Calculated properties

## zinc-blende gallium arsenide [F-43m], Ti substitutional on Ga, charge 0, spin 1/2, about D2d symmetry, nucleus: Ga with 4 As at 2.45 to 2.46 Å, 4.04 Å from the atom with the most spin, mean of 8 alike
DD-PBE0 on HSE06 geometries results
remark: the isotropic part lacks core polarization
isotropic ⁶⁹Ga hyperfine coupling a: 71.6 MHz
axial ⁶⁹Ga hyperfine coupling b (A∥ = a + 2b): 1.82 MHz

## reaction MoO2Cl2(g) + 9 SiH2I2(g) → MoSi2(s) + 2 SiI3OH(g) + 4 SiHI3(g) + SiCl2(g) + 6 H2(g)
r2SCAN+rVV10//rev-vdW-DF2 results
remark: this method missed its lab check, putting depositions too far uphill
electronic reaction energy: -3.12 eV
reaction free energy with each gas at 1 bar (200 °C): -4.28 eV
reaction free energy with each gas at 1 bar (300 °C): -4.51 eV
reaction free energy with each gas at 1 bar (400 °C): -4.77 eV

## HfO2:(Sc,P) in the polar Pca2₁ phase, on 6.25% and 6.25% of cation sites respectively, zero stress, one Hf28Sc2P2O64 special quasirandom structure (SQS)
HSE06 hybrid DFT results
remark: not checked against measurements
calculated band gap (counting any defect levels): 6.0 eV

## HfZrO4 [Pc], Mg on Hf's site next to Si on Hf's site, polar orthorhombic phase, Hf and Zr in alternate (001) planes, charge -2, atom: Si with 4 O at 1.60 to 1.69 Å and 1 Zr at 2.92 Å, part of the defect
r2SCAN meta-GGA results
Bader charge of Si (ground state): 3.16 e

## bilayer of H-WSTe (S-W-Te from the bottom) on H-WSTe (Te-W-S from the bottom) sliding from AbA BcB to AbA CaC stacking, atomic planes listed from the bottom, A/B/C for anions and a/b/c for cations
optB86b-vdW results
remark: not checked against measurements
lattice constant (fixed at the lone layer's): 3.343 Å
change in the electrostatic potential step (vacuum above minus below): 164.7 mV
switchable 2D polarization (half the magnitude of the change in the vertical dipole per area): 0.729 pC/m
2D elastic constant C11 of one layer: 121.4 N/m
2D elastic constant C12 of one layer: 20.5 N/m

## 2H-tungsten diselenide, N substitutional on Se complexed with a P substitutional on Se, 2H polytype, at the measured lattice, charge 0, C1 symmetry, local vibrational mode: the 2nd highest of 7
DFT (PBEsol) results
harmonic wavenumber: 585 cm-1

## SiO2(101) (α-cristobalite, 4.9 single silanols/nm²), band of the O-H stretch of hydrogen-bonded OH bonded to Si (the lower in wavenumber of 2 such; one mode per cell) at the reacting site after the step O-H* + SiMe3(NC4H8) → O-SiMe2(NC4H8)* + CH4, cell area 1.6 nm²
r2SCAN+rVV10 results
remark: not checked against measurements; the product may have lower forms
infrared intensity (per cell, field normal to the surface): 1200 km/mol

## AlTi2C [P63/mmc], interstitial Rh atom
RPBE on r2SCAN geometries results
remark: not checked against measurements
solution energy (against bulk Rh): -0.15 eV

## interstitial H in non-crystalline In-W oxide of metal ratio In:W = 5:1, structure 5, 165 atoms per cell
HSE06 (relaxed in HSE06) results
remark: a learned potential made the glass; the activation energy is too high, to judge by measurements on In-Ga-Zn oxides
long-range migration barrier from the deepest site (charge +1): 1.06 eV

## clean Ni(111), O atom (in C6H5CoO; bonded to C, and to Ni of the surface) of the adsorbed product of the step CoCp(CO)2 → Co(C5H5)(CO)* + CO*, adsorbed at a surface density of 1.20 × 10¹⁴ per cm²
RPBE ΔSCF on r2SCAN+rVV10 geometries results
remark: not checked against measurements; the product may have lower forms
core-level O 1s binding-energy shift (relative to O bonded to C in gaseous CoCp(CO)2, after adding the adsorbate-free surface's work function): -3.12 eV

## Al(CH3)ClF on Al-terminated D0₂₃-ZrAl3(110)
r2SCAN+rVV10//rev-vdW-DF2 results
remark: the same calculation in rev-vdW-DF2 missed its lab check
adsorption energy (negative if bound): -2.18 eV
formation energy (against Al(s), CH4(g), HCl(g), HF(g) and H2(g)): -3.97 eV

## indium zinc oxide (amorphous, 1 In per 2 Zn), O atom (bonded to 1 In and 3 Zn; 3.80 Å from the defect) at interstitial H (charge -1; as a hydroxyl; nearest metals Zn at 2.4 Å, In at 2.5 Å, Zn at 2.6 Å, In at 2.7 Å and Zn at 2.7 Å)
HSE06 on r2SCAN geometries results
remark: such values missed their lab check; a learned potential made the glass; it may ionize in a larger cell; metals trap two of the electrons, and in HSE06 such forms are almost never as stable as charge +1
quadrupole coupling C_Q of ¹⁷O: 1.41 MHz

## 4H-silicon carbide [P63mc], C antisite on the Si site complexed with a C antisite on the Si site, 4H polytype, charge +1, spin 1/2, on the quasi-cubic site of Si and the quasi-cubic site of Si, about C1 symmetry, nucleus: Si with 4 C at 1.87 to 1.90 Å, 1.9 Å from the atom with the most spin
HSE06 hybrid DFT results
remark: the isotropic part lacks core polarization
principal ²⁹Si hyperfine value (smallest in size): 33.4 MHz
principal ²⁹Si hyperfine value (middle in size): 33.6 MHz
principal ²⁹Si hyperfine value (largest in size): 36.1 MHz

## adlayer of cod on Al/Cu-terminated θ-CuAl2(101), 1.41 nm² cell, cod: 1,5-cyclooctadiene
rev-vdW-DF2 results
remark: not checked against measurements; the surface itself rearranges; a forced packing, past saturation
mean adsorption energy per adsorbate (negative if bound) (5.0 per nm²): 1.78 eV

## monoclinic hafnium oxide [P21/c], interstitial H atom complexed with an O self-interstitial, total spin moment of 1 μB in the +2 charge state and 0 μB in the +1 charge state, with a metastable structure in the +1 charge state
DD-r2SCAN results
remark: the pair isn't bound at some charges; one charge is only metastable; from an extrapolated curve; such values missed their lab check
relaxation energy (charge +2, from the geometry of charge +1): 1.44 eV

## amorphous Ga-Zn oxide (Ga:Zn = 1:1), Zn atom (with a share of the trapped electrons; neighbours O at 1.92, 1.96 and 2.11 Å; nearest metal Ga at 2.42 Å; 2.41 Å from the defect) at interstitial H (charge -1; as a hydroxyl; nearest metals Zn at 2.4 Å, Zn at 2.5 Å, Ga at 2.6 Å, Ga at 2.7 Å and Zn at 2.7 Å)
HSE06 on r2SCAN geometries results
remark: such values missed their lab check; a learned potential made the glass; metals trap two of the electrons; includes a lasting rearrangement of the glass
quadrupole coupling C_Q of ⁶⁷Zn: -23.3 MHz
field-gradient asymmetry η: 0.59

## c-boron nitride, Co substitutional on B, charge 0, spin 1, about Cs symmetry, nucleus: N with 3 B at 1.51 to 1.55 Å and 1 Co at 1.77 Å, 1.77 Å from the atom with the most spin
PBEsol on HSE06 geometries results
remark: the sign means little, as η is near 1
quadrupole coupling eQVzz/h of ¹⁴N: -0.56 MHz

## the reaction SiH(CH3)3* → SiH(CH3)2* + CH3* on Cu(111)
rev-vdW-DF2 results
remark: not checked against measurements
reaction energy (each species adsorbed separately): 0.53 eV

## vacant Ga site near the interface of pseudomorphic In0.5Ga0.5As on InP(001), distance from interface 1 into In0.5Ga0.5As = 8.1 Å, 4 bonds to As
HSE06 hybrid DFT results
remark: one site in one model; the defect moves or rebonds away from this site
net spin moment (charge state +1): 0.00 μB
shortest distance across the vacancy, As-As (charge state +1): 2.48 Å

## the reaction cyclo[CH(O)CHCHCHCH]* + O* → cyclo[CCHCH(O)CHCH]* + OH* on Ir(100)
r2SCAN+rVV10//rev-vdW-DF2 results
remark: the same calculation in rev-vdW-DF2 missed its lab check; the barrier may be too low, as DFT didn't follow the whole path
activation barrier from the separately adsorbed reactants: 1.33 eV

## TS1 for aqueous HF2⁻/NH4⁺ cleavage of the Si-N bond in the silicon nitride cluster Si(NH2)(OH)2-N(SiH3)2, 3 further explicit waters, etchant at 1 mol/L, its parts already together, associative path; at this point: Si-F forms
B3LYP-D4/C-PCM results
Si-N distance (bond to the leaving group): 1.712 Å
magnitude of the imaginary frequency: 136 cm-1
Si-F distance (forming bond): 2.277 Å
angle between the forming bond and the bond to the leaving group: 81 degrees

## rutile germanium dioxide [P42/mnm], As substitutional on Ge complexed with a Si substitutional on Ge, charge -1, atom: Si with 6 O at 1.74 to 1.87 Å, part of the defect
r2SCAN meta-GGA results
Bader charge of Si (ground state): 3.25 e

## Zr at the coincidence-site interface formed by joining Mo(110) to Ru(0001), one impurity atom per 1.05 nm², near-coincidence match of 15:16 surface cells, in-plane rotation 24.7°, misfit accommodated by straining the ruthenium 3% and 0.9%
RPBE results
remark: not checked against measurements; an idealized interface, with no sites tried inside the Ru
segregation energy from a substitutional site in bulk Mo (negative if bound) (most stable site): -0.37 eV

## theta-alumina [C2/m], Al vacancy, Al site surrounded by 4 O atoms averaging 1.77 Å away, m_tot(q = -1) = 2 μB, m_tot(q = -2) = 1 μB, q = -2 not in its ground-state configuration
HSE06 hybrid DFT results
remark: such energies were too low in their lab check
vertical emission energy if radiative (electron capture at charge -1): 2.88 eV
vertical photoionization energy (electron release from charge -2): 5.54 eV
vertical emission energy if radiative (hole capture at charge -2): 1.04 eV
vertical photoionization energy (hole release from charge -1): 3.70 eV

## indium gallium oxide (amorphous, 1 In per 5 Ga), O atom (bonded to 3 Ga; 2.47 Å from the defect) at interstitial H (charge -1; as H on metal; nearest metals Ga at 1.5 Å, Ga at 2.3 Å, Ga at 2.9 Å, Ga at 3.3 Å and In at 3.4 Å)
LAK on r2SCAN geometries results
remark: such values missed their lab check; a learned potential made the glass; usually not the lowest form at this charge
quadrupole coupling C_Q of ¹⁷O: 5.23 MHz

## Mo(NH)I3* → Mo(HI)NI2* on the Mo/N-terminated β-Mo2N(001) surface
r2SCAN+rVV10//rev-vdW-DF2 results
remark: this method puts whole depositions too far uphill; the program warned about an electronic state
reaction energy (each species adsorbed separately): 2.12 eV

## post-reaction complex of the ligand exchange Nb(CH3)3Cl2 + Zn(C2H5)2 → Nb(C2H5)(CH3)2Cl2 + Zn(C2H5)(CH3) in the gas phase, total electron spin 0
ωB97X-D3(BJ) results
Zn-C distance (bond that the reaction forms): 1.95 Å
Zn-C Mayer bond order (bond that the reaction forms): 1.04

## (V_O + 2H) defect near the interface of orthorhombic HfO2(100) on an amorphous SiO2 layer, 0.3 Å from interface 1, on the orthorhombic HfO2 side
HSE06 hybrid DFT results
remark: one site in one model; not checked against measurements
binding energy (positive if bound) relative to 2 separate atoms of interstitial H 6.4 Å into the amorphous SiO2 (Fermi level at the CBM of orthorhombic HfO2): -1.58 eV

## amorphous multicomponent oxide with In, Ga and Zn cations in a mole ratio of 4:1:1, O atom (bonded to 1 In and 2 Ga; 3.75 Å from the defect) at interstitial H (charge -1; as H on metal; nearest metals Ga at 1.6 Å, Zn at 1.8 Å, In at 2.5 Å, Zn at 2.7 Å and Ga at 3.1 Å)
LAK on r2SCAN geometries results
remark: such values missed their lab check; a learned potential made the glass; usually not the lowest form at this charge; includes a lasting rearrangement of the glass
quadrupole coupling C_Q of ¹⁷O: 5.53 MHz

## gaseous ZrF4(CO), name: carbonyltetrafluorozirconium
G0W0@ωB97X-D3(BJ)//ωB97X-D3(BJ) results
remark: not checked against measurements
binding energy of occupied level 7 (counted from the highest, with levels of like energy grouped): 21.0 eV
binding energy of occupied level 8 (counted from the highest, with levels of like energy grouped): 35.2 eV
binding energy of occupied level 9 (counted from the highest, with levels of like energy grouped): 36.3 eV
binding energy of occupied level 10 (counted from the highest, with levels of like energy grouped): 37.0 eV

## the second intermediate in the aqueous cleavage of the Zr-O bond of ZrF3-OSi(OH)3 (a cluster model of a silicate of Zr) by F⁻, 3 further explicit waters, etchant at 1 mol/L, a path on which the metal first binds the new group; at this point: with the bond whole and a new group other than water on the metal
ωB97M-V/SMD//B3LYP-D4 results
Zr-O Wiberg bond order (bond to the leaving group): 0.30
intrinsic atomic orbital charge on the central Zr: 1.86 e
intrinsic atomic orbital charge on the leaving O: -0.87 e

## gaseous SiH3(NHMe), name: (methylamino)silane
G0W0@ωB97X-D3(BJ)//ωB97X-D3(BJ) results
remark: not checked against measurements
binding energy of occupied level 8 (counted from the highest, with levels of like energy grouped): 22.1 eV
binding energy of occupied level 9 (counted from the highest, with levels of like energy grouped): 27.5 eV